First-principles data

The (100) face of Ba2AgAu3Zn4 (P-4m2, #115) (BaAgAuZn2 termination above BaAu2Zn2) was studied in r2SCAN meta-GGA, where its WF equals 3.3 eV.

The (110) surface of Cu7Ag (Cmmm) (ending in Ag over Cu) was studied in r2SCAN meta-GGA, where its WF equals 4.0 eV.

Within r2SCAN meta-GGA, the (0001) face of Ni2ZrSb (P6_3/mmc, #194) (Ni termination above Sb) is found to have a WF of 4.4 eV.

The (10-11) face of ZrAuGa (P-6m2, #187) (Ga termination above Zr) was studied in r2SCAN meta-GGA, where its WF equals 4.1 eV.

Within r2SCAN meta-GGA, the (111) face of D03 Fe3Ge (a half-occupied layer of Fe termination above Fe and Fe) is found to have a WF of 4.2 eV.

The (211) face of anti-Th3P4-type Pr4Bi3 (Pr termination above Pr and Bi) was studied in r2SCAN+rVV10, where its WF equals 2.6 eV.

The (40-1) face of V3Se4 (C2/m, #12) (Se (out of VSe2) termination above V, Se and V) was studied in r2SCAN meta-GGA, where its WF equals 5.0 eV.

The (10-10) face of BaPdAs (P-6m2, #187) (Pd termination above As) was studied in r2SCAN+rVV10, where its WF equals 4.7 eV.

The (001) face of ZrCr2 (Cmcm, #63) (Zr termination above Cr) was studied in r2SCAN meta-GGA, where its WF equals 3.9 eV.

The (010) face of LaRhGe2 (Cmcm, #63) (Ge termination above La) was studied in r2SCAN meta-GGA, where its WF equals 4.4 eV.

The (0001) face of Bi3TeS2 (P-3m1, #164) (S termination above Bi) was studied in r2SCAN+rVV10, where its WF equals 5.2 eV.

The (100) surface of La4MgCo (F-43m) (ending in half a plane of Mg over 2 Co) was studied in r2SCAN meta-GGA, where its WF equals 3.2 eV.

Within r2SCAN meta-GGA, the (100) face of NiTi2S4 (C2/m, #12) (a half-occupied layer of Ni termination above 2 S) is found to have a WF of 4.7 eV.

The (100) face of RhSbP (P2_1/c, #14) (Sb termination above Rh) was studied in r2SCAN meta-GGA, where its WF equals 5.0 eV.

The (101) surface of MgFeIr4Ga2 (P4/mmm) (ending in half a plane of MgFe over 2 Ir) was studied in r2SCAN meta-GGA, where its WF equals 4.0 eV.

The (112) surface of LaRhP (I41md) (ending in P over La) was studied in r2SCAN meta-GGA, where its WF equals 3.5 eV.

Within r2SCAN meta-GGA, the (110) surface of YCu3O4 (Pm-3n) (ending in Cu over YO2) is found to have a WF of 5.2 eV.

The (100) face of Sc2PtZn (Fm-3m, #225) (PtZn termination above 2 Sc) was studied in r2SCAN meta-GGA, where its WF equals 4.2 eV.

Within r2SCAN meta-GGA, the (10-11) face of NiFe5O8 (R-3m, #166) (a half-occupied layer of Fe termination above Fe and 4 O) is found to have a WF of 4.2 eV.

Within r2SCAN meta-GGA, the (001) surface of BaAu2Al (Pnma) (ending in Au over Al) is found to have a WF of 3.1 eV.

Within r2SCAN meta-GGA, the (110) surface of YNi4Al8 (I4/mmm) (ending in half a plane of Al over YNi2) is found to have a WF of 3.9 eV.

Within r2SCAN meta-GGA, the (011) face of Ba4Zn3Al (Pmm2, #25) (2 Ba termination above ZnAl) is found to have a WF of 1.9 eV.

The (110) surface of L12 LaPd3 (Pm-3m) (ending in LaPd over 2 Pd) was studied in r2SCAN meta-GGA, where its WF equals 2.6 eV.

The (110) face of YB6 (Pm-3m, #221) (a half-occupied layer of YB2 termination above 2 B) was studied in r2SCAN meta-GGA, where its WF equals 3.8 eV. Experimentally, YB6 (Pm-3m) has a work function of 2.22 eV (thermionic emission).